{"formula": "LaPd4Zn8", "sg": "C2/m", "case": "Ni on the Zn site (NiZn) (14-fold site), 1 in 16", "xc": "TM", "remark": "doubtful: it includes the strain energy of another functional's geometry", "energy of substitution [eV]": 0.4}
{"formula": "Cd3Zn4Te7", "sg": "P1", "case": "Bi on the Te site (BiTe) (site 3 of 7), 1 in 14", "xc": "PET-MAD-S 1.6+D3(BJ) (machine-learned potential)", "energy of substitution [eV]": 1.8}
{"formula": "Mg2C3", "sg": "C2/m", "case": "Ge on the C site (GeC) (5-fold site), 1 in 24", "xc": "LDA", "remark": "doubtful: it includes the strain energy of another functional's geometry", "energy of substitution [eV]": 1.7}
{"formula": "D022 NbAl3", "sg": "I4/mmm", "case": "Zn on the Nb site (ZnNb), 1 in 9", "xc": "GGA-PBEsol", "energy of substitution [eV]": 2.8}
{"formula": "orthorhombic perovskite ZnGeO3", "case": "Ga on the Zn site (GaZn), 1 in 8", "xc": "SOGGA11", "remark": "doubtful", "energy of substitution [eV]": 0.9}
{"formula": "PdAg3", "sg": "P63/mmc", "case": "Zn on the Ag site (ZnAg), 1 in 18", "xc": "r²SCAN", "energy of substitution [eV]": -0.5}
{"formula": "YSc4In3N8", "sg": "Pm", "case": "P on the N site (PN) (site 5 of 8), 1 in 16", "xc": "HSE", "remark": "doubtful: it includes the strain energy of another functional's geometry", "energy of substitution [eV]": 2.3}
{"formula": "HfSe3", "sg": "P21/m", "case": "Cu on the Hf site (CuHf), 1 in 8", "xc": "r²SCAN", "remark": "doubtful: it includes the strain energy of another functional's geometry", "energy of substitution [eV]": 5.6}
{"formula": "Ti", "sg": "C2/m", "case": "Ta on a lattice site (TaTi) (site 1 of 2), 1 in 36", "xc": "HSE", "energy of substitution [eV]": 0.2}
{"formula": "Co2FeSi", "sg": "Fm-3m", "case": "Sb on the Co site (SbCo), 1 in 16", "xc": "MACE-MPA-0 (machine-learned potential)", "energy of substitution [eV]": 3.9}
{"formula": "MgTe", "sg": "R-3m", "case": "Bi on the Te site (BiTe), 1 in 14", "xc": "r²SCAN+D3(BJ)", "energy of substitution [eV]": 2.5}
{"formula": "TiAl2", "sg": "I41/amd", "case": "Ni substituting for Ti, 1 in 8", "xc": "PET-OMat-S (machine-learned potential)", "energy of substitution [eV]": 0.8}
{"formula": "BaPtCu", "sg": "P-6m2", "case": "Ni substituting for Pt, 1 in 8", "xc": "HSE", "energy of substitution [eV]": 1.8}
{"formula": "hexagonal YInO3", "sg": "P63cm", "case": "C on the O site (CO) (site 3 of 4), 1 in 18", "xc": "r²SCAN", "energy of substitution [eV]": 8.6}
{"formula": "Zr5Te4", "sg": "I4/m", "case": "Mn substituting for Zr (12-fold site), 1 in 15", "xc": "HSE", "energy of substitution [eV]": 1.1}
{"formula": "ZnIn2", "sg": "Fm-3m", "case": "Ge on the In site (GeIn), 1 in 16", "xc": "r²SCAN+SOC", "remark": "doubtful", "energy of substitution [eV]": 0.6}
{"formula": "KYIn2Cl6", "sg": "R3", "case": "Zr on the Y site (ZrY), 1 in 4", "xc": "HSE", "remark": "doubtful: it includes the strain energy of another functional's geometry", "energy of substitution [eV]": 2.8}
{"formula": "Ga2Se2Te", "sg": "I41md", "case": "Bi on the Te site (BiTe), 1 in 6", "xc": "r²SCAN+D4", "energy of substitution [eV]": 1.2}
{"formula": "TaAu5", "sg": "Amm2", "case": "Hf on the Ta site (HfTa), 1 in 6", "xc": "r²SCAN+SOC", "remark": "doubtful: it includes the strain energy of another functional's geometry", "energy of substitution [eV]": -1.4}
{"formula": "ordered Mg0.625Zn0.375O", "sg": "P2/m", "case": "Ca on the Mg site (CaMg) (site 2 of 3), 1 in 10", "xc": "LDA", "remark": "doubtful: it includes the strain energy of another functional's geometry", "energy of substitution [eV]": 0.0}
{"formula": "ordered In0.6Al0.4Sb", "sg": "R3m", "case": "Si on the Al site (SiAl) (site 2 of 2), 1 in 8", "xc": "r²SCAN", "energy of substitution [eV]": 1.7}
{"formula": "TiV2Si6", "sg": "C222", "case": "Cr on the vanadium site (Cr(V)), 1 in 8", "xc": "HSE", "energy of substitution [eV]": 1.8}
{"formula": "CoPd3Si4", "sg": "Pm", "case": "Ni on the Co site (NiCo), 1 in 4", "xc": "MACE-MPA-0 (machine-learned potential)", "energy of substitution [eV]": 0.1}
{"formula": "Ta2NbSb", "sg": "P42/mmc", "case": "Cr substituting for Nb, 1 in 8", "xc": "HSE", "remark": "doubtful: it includes the strain energy of another functional's geometry", "energy of substitution [eV]": 2.2}
{"formula": "Ag3SbS2Se2", "sg": "C2", "case": "As on the S site (AsS), 1 in 8", "xc": "GGA-PBEsol", "energy of substitution [eV]": 1.0}
{"formula": "zinc-blende CdTe", "sg": "F-43m", "case": "Sr substituting for Cd, 1 in 16", "xc": "HSE", "remark": "doubtful: it includes the strain energy of another functional's geometry", "energy of substitution [eV]": -1.7}
{"formula": "KB2SbO6", "sg": "R-3", "case": "P substituting for Sb, 1 in 4", "xc": "HSE", "remark": "doubtful: two programs disagree under PBEsol", "energy of substitution [eV]": -0.7}
{"formula": "Sc4GeTe3", "sg": "Cmmm", "case": "Sb on the Ge site (SbGe), 1 in 4", "xc": "r²SCAN+SOC", "remark": "doubtful: it includes the strain energy of another functional's geometry", "energy of substitution [eV]": 0.0}
{"formula": "HfZr3NbN5", "sg": "Cm", "case": "O on the N site (ON) (site 5 of 5), 1 in 15", "xc": "HSE", "energy of substitution [eV]": -1.4}
{"formula": "ZrS3", "sg": "P21/m", "case": "Bi substituting for Zr, 1 in 8", "xc": "LDA", "remark": "doubtful: it includes the strain energy of another functional's geometry", "energy of substitution [eV]": 5.4}
{"formula": "chalcopyrite CdGeAs2", "case": "Ir on the Ge site (IrGe), 1 in 8", "xc": "HSE", "remark": "doubtful: it includes the strain energy of another functional's geometry", "energy of substitution [eV]": 1.2}
{"formula": "SrLaCu2Sb2", "sg": "P-3m1", "case": "K substituting for La, 1 in 4", "xc": "PET-MAD-S 1.6 (machine-learned potential)", "energy of substitution [eV]": 1.4}